First-principles data

Within PBEsol, neutral interstitial Ge in beta-germanium(IV) nitride (supercell of 28 atoms, under germanium-rich conditions) is found to have a defect formation enthalpy ΔHf of 4.50 eV.
Within PBE, Cl replacing Br in Br2Cs2I4Sn (I4/mmm) (1/8 substitution) is found to have a substitution energy of -0.26 eV.
HfS3SeSn (Cm) was studied in rev-vdW-DF2 (remark: doubtful), where its electronic density of states near the Fermi level (within about 0.2 eV) equals 0.150 states/eV per atom.
The (100) surface of HInO2 (Pmn21) (10.0 Å thick) was studied in PBE, where its surface formation energy equals 1.07 J/m².
Within MACE-MPA-0 (machine-learned potential), the (001) surface of iron diantimonide (Pnnm) (7.8 Å thick) is found to have a surface formation energy of 0.94 J/m².
The (110) surface of rock-salt calcium selenide (Fm-3m) (10.5 Å thick) was studied in PBEsol, where its ionization potential equals 4.27 eV.
The (010) surface of ordered Nb0.5Ta0.5Si (Amm2) (8.2 Å thick) was studied in PET-MAD-S 1.6 (machine-learned potential), where its surface formation energy equals 2.33 J/m².
C4CaCd3O12 (P-1) was studied in MACE-MPA-0 (machine-learned potential), where its V/N equals 12.5 Å³/atom.
S replacing Sb (site 1 of 2) in In3PSb2 (P3m1) (1/8 substitution) was studied in r²SCAN+D4+SOC, where its electronic density of states near the Fermi level (within about 0.4 eV) equals 0.122 states/eV per atom.
Within AM05, neutral H in an interstitial position in AlHf (P4/mmm) (32-atom supercell) is found to have an electronic density of states near the Fermi level (within about 0.4 eV) of 0.678 states/eV per atom.
ilmenite-type lithium metaarsenate (R-3) was studied in B3LYP, where its calculated bandgap energy equals 5.38 eV.
Within vdW-DF2, the (010) surface of WMoO5 (Amm2) (9.3 Å film) is found to have a work function Φ of 4.23 eV.
Within MACE-MPA-0 (machine-learned potential), O9RuSr3TiZr (P3m1) is found to have a formation energy from the elements of -2.86 eV/atom.
The (110) surface of ClCsITl (P4mm) (17.1 Å thick) was studied in LDA, where its ionization potential equals 5.10 eV.
A neutral Pb-on-Mg antisite in MgPb2SSe2 (P-3m1) (24-atom supercell, referenced to the pure elements) was studied in PET-OMAD-S (machine-learned potential), where its defect formation enthalpy ΔHf equals 1.71 eV.
When the (110) surface of GaSb (F-43m) is measured, the electron affinity is 4.06 eV (single crystal, (110) face, photoelectric threshold minus gap). The (110) surface of zinc-blende gallium antimonide (8.6 Å thick) was studied in PBE, where its EA equals 3.75 eV.
C replacing N in scandium mononitride (I4/mmm) (-3% biaxial strain in the (001) plane, 1/16 doping) was studied in MACE-MPA-0 (machine-learned potential), where its substitution energy equals 3.77 eV.
Within HSE06@PBE, a two-dimensional (2D) nanosheet of BiSbSeTe2 (R3m) (1 monolayer) is found to have a calculated bandgap energy of 1.12 eV.
Mg10ZnCdO12 (P-1) was studied in SevenNet-0+D3(BJ) (machine-learned potential), where its Voigt–Reuss–Hill shear modulus equals 84.99 GPa, its Young's modulus E in the Hill approximation equals 213.8 GPa, its highest Γ-point phonon frequency of the simulation cell equals 642.2 cm⁻¹ and its mixing energy relative to Mg5ZnO6 and Mg5CdO6 in the C2/m structure equals 5.424 meV atom⁻¹.
The (11-20) surface of CuInSSe (P3m1) (6.0 Å thick) was studied in PBEsol, where its surface formation energy equals 0.35 J/m².
Within HSE06, CsRbSr2Cl6 (Amm2) (remark: doubtful: it includes the strain energy of another functional's geometry) is found to have a mixing energy relative to CsSrCl3 and RbSrCl3 in the Cmcm structure of 0.892 meV atom⁻¹.
Within PBE, the neutral N vacancy in Al2NP (R3m) (28-atom supercell) is found to have an average outward displacement of the defect's nearest neighbors of 0.081 angstrom and a largest atomic shift in the host crystal of 0.497 angstrom.
The (001) surface of alpha-tungsten disilicide (7.8 Å thick) was studied in PBEsol, where its electronic density of states near the Fermi level (within about 0.2 eV) equals 0.617 states/eV per atom.
Within PBEsol, AlAs3Ga3Sb (Pmm2) is found to have a cell length a of 4.090 angstrom, a unit-cell edge length b of 8.183 angstrom, a length of lattice vector c of 5.757 angstrom, a crystallographic density Dx of 5.022 g/cm^3, an average nearest-neighbour interatomic distance of 2.475 angstrom and an average distance from As to its 4 nearest neighbors of 2.469 angstrom.